## the gas-phase protolysis RuF5 + CH3CH2OH → Ru(CH3CH2O)F4 + HF
ωB97M-V//ωB97X-D3(BJ) results
remark: this method missed its lab check on transition metals' reaction enthalpies
enthalpy change from reactants to products at 298 K: -75.4 kJ mol⁻¹
Gibbs free energy change for the reaction at 100 °C and 1 bar: -66.9 kJ mol⁻¹
Gibbs free energy change for the reaction at 200 °C and 1 bar: -64.2 kJ mol⁻¹
Gibbs free energy change for the reaction at 300 °C and 1 bar: -61.6 kJ mol⁻¹
Gibbs free energy change for the reaction at 400 °C and 1 bar: -59.0 kJ mol⁻¹

## atomic fluorine adsorbed as a layer on Rh(100), supercell area of 1.16 nm²
rev-vdW-DF2 results
work function at an adsorbate density of 17.2 nm⁻²: 8.21 eV
Bader net charge per adsorbed species (mean) at 17.2/nm²: -0.47 e
work function at an adsorbate density of 18.1 nm⁻²: 8.23 eV
Bader net charge per adsorbed species (mean) at 18.1/nm²: -0.46 e

## reaction Al(Me-amd)(CH3)2* → Al(Me-amd)(CH3)* + CH3* on Al-terminated θ-CuAl2(001), Me-amd: N,N'-dimethylacetamidinate
RPBE//rev-vdW-DF2 results
remark: the barrier may be far too high, as the top wasn't joined to the reactant; no saddle, as the path falls straight to the products
top of the proposed energy profile, referenced to the adsorbed reactant: 0.82 eV
apparent activation energy along the proposed path, relative to the reactant in the gas phase: 0.82 eV

## reaction Hf(N(CH3)2)3Cp(g) + SiH3CH3(g) → HfSi(s) + 9/2 C2H4(g) + 3 HCN(g) + 4 H2(g)
rev-vdW-DF2 results
remark: this method missed its lab check, putting depositions too far uphill
electronic reaction energy ΔE<sub>r</sub>: 9.06 eV
free energy change of the reaction at 200 °C, 1 bar of each gas: 1.52 eV
free energy change of the reaction at 300 °C, 1 bar of each gas: 0.17 eV
free energy change of the reaction at 400 °C, 1 bar of each gas: -1.18 eV

## SiCl(CH<sub>3</sub>)<sub>3</sub> + SiF<sub>2</sub> → CH<sub>3</sub>Si(CH<sub>3</sub>)<sub>2</sub>SiClF<sub>2</sub> (insertion, gas phase)
r2SCAN-D4//ωB97X-D3(BJ) results
enthalpy change from reactants to products at 298 K: -142.4 kJ mol⁻¹

## alpha-Al<sub>2</sub>O<sub>3</sub>, calcium–magnesium defect pair (Ca<sub>Al</sub>–Mg<sub>Al</sub>), charge -1, spin 1/2, about C1 symmetry, nucleus: Al with 6 O at 1.82 to 1.98 Å, 1.92 Å from the atom with the most spin
DD-PBE0 on HSE06 geometries results
quadrupole coupling constant C<sub>Q</sub>(²⁷Al): 3.86 MHz
N↑ − N↓ in the atom's Voronoi cell: -0.009 electrons

## GaN(0001), with NH2 on three in four of the top Ga atoms and NH3 on the rest, after adsorbing 3.8 HF per nm², reaction HF(g) → HF(surface, split or whole), 1.05 nm² cell
(RPA+rSE)@PBEsol//r2SCAN+rVV10 results
remark: not checked against measurements; the polar slab has an unscreened field
coverage-averaged reaction energy, 0 → this coverage: -1.46 eV

## C_i near the Al<sub>2</sub>O<sub>3</sub>/4H-SiC(0001) interface, d = 4.4 Å on the 4H-SiC side of interface 1 with Al<sub>2</sub>O<sub>3</sub>, Si face (0001), bonding 1C+2Si (q = +2), 1C+3Si (q = -2)
HISS results
remark: one site in one model; the same calculation in HSE06 missed its lab check
thermodynamic charge-state transition energy (+2/+1) measured from the valence band top of 4H-SiC: 1.10 eV
thermodynamic charge-state transition energy (+1/0) measured from the valence band top of 4H-SiC: 1.82 eV
thermodynamic charge-state transition energy (0/-1) measured from the valence band top of 4H-SiC: 2.73 eV
thermodynamic charge-state transition energy (-1/-2) measured from the valence band top of 4H-SiC: 3.24 eV

## Si3 Ti5 (P6<sub>3</sub>/mcm, hexagonal), structure type Mn<sub>5</sub>Si<sub>3</sub>, tensile axis ∥ [2-1-10], other σ<sub>ij</sub> = 0
PBEsol results
remark: the same calculation in r2SCAN missed its lab check
tensile σ<sub>ideal</sub> (first true-stress peak): 28.7 GPa

## RhCl(CO)<sub>2</sub>/RhSi(011) (MnP-type, b < a < c setting, Si-terminated) with 7.6 I/nm² preadsorbed, supercell area of 1.58 nm²
optB88-vdW//rev-vdW-DF2 results
remark: the same calculation in rev-vdW-DF2 missed its lab check on clean surfaces; it may split as it lands; it binds differently on the clean surface
coverage-induced change in adsorption energy from the clean surface (positive if weaker): 2.02 eV

## elementary step SiH<sub>2</sub>Cl<sub>2</sub>(ads) → SiH<sub>2</sub>Cl(ads) + Cl(ads) on CsCl-structured RuSi(110) terminated by both Ru and Si, at CO precoverage of 6.2 nm⁻², supercell area of 0.97 nm²
r2SCAN+rVV10//rev-vdW-DF2 results
remark: not checked against measurements; the surface itself rearranges
energy change of the surface reaction, each species adsorbed on its own: 0.02 eV

## α-cristobalite SiO2(101) with 4.9 single silanols per nm², surface O atom (bonded to Si, and to Si of the adsorbate; level with the adsorbate-free surface's top heavy atom) beside the adsorbed product of the step O-SiH2(NEt2)* + O3 → O-SiH2(NEtCHMe-OOOH)* (earlier: SiH2(NEt2)2 binds at O-H and loses NEt2 as HNEt2), coverage 0.61 per nm²
r2SCAN+rVV10 results
remark: the product may have lower forms
O-Si bond distance: 1.60 Å
O–Si bond length to the adsorbate: 1.63 Å

## single Cu adatom at a type-A step edge (square microfacet) of Zr(0001)
transition-state theory on PBEsol results
remark: the same calculation in r2SCAN+rVV10 missed its lab check on barriers; the prefactor is assumed, and may be tenfold off
Γ<sub>ex</sub> per path for step descent at 25 °C: 5.4e+08 s⁻¹
Γ<sub>ex</sub> per path for step descent at 100 °C: 2.8e+09 s⁻¹
Γ<sub>ex</sub> per path for step descent at 250 °C: 1.8e+10 s⁻¹
Γ<sub>ex</sub> per path for step descent at 400 °C: 5e+10 s⁻¹

## reactant complex of the gas-phase protolysis RuOF<sub>4</sub> + HN(CH<sub>3</sub>)<sub>2</sub> → RuO(N(CH<sub>3</sub>)<sub>2</sub>)F<sub>3</sub> + HF, S = 0
PW6B95-D3(BJ)//ωB97X-D3(BJ) results
remark: not checked against measurements
enthalpy at 298 K with respect to the infinitely separated reactants: -121.5 kJ mol⁻¹

## Al1 As1 (F-43m, cubic), stretched equally in all directions within (111), thickness unconstrained
r2SCAN results
lowest Christoffel eigenvalue ρv² over all propagation directions (16% biaxial strain): 17.3 GPa

## Sb2 Te3, struck Te lattice atom, tetradymite structure, PKA bonded to 6 Sb, 140-atom supercell at 0 K, r2SCAN+rVV10 lattice constants, recoil direction [-0.35 1 -0.65 0.03], 36° off the nearest bond direction, impact parameter 0.9 Å to the Te atom 4.2 Å ahead, single trajectory at a PKA energy of 10.9 eV
r2SCAN results
remark: not checked against measurements
total formation energy of the relaxed residual defects: 1.11 eV